Computed values

We ran GGA-PBEsol on Sc2GeS4 in C2/m (remark: doubtful) and found that its electron band mass is 0.76 mₑ.
We ran r2SCAN+rVV10 on ZrTi3S8 in R-3m (remark: doubtful: the gap is so narrow that the bands may be inverted) and found that its electron band mass is 0.53 mₑ.
When Zn2K2RbCsO4 in Amm2 is calculated with r2SCAN+D3(BJ), the electron band mass is 0.60 mₑ.
We ran r2SCAN+D3(BJ) on Sr2H4Se3S in Cm (remark: doubtful) and found that its electron band mass is 0.60 mₑ.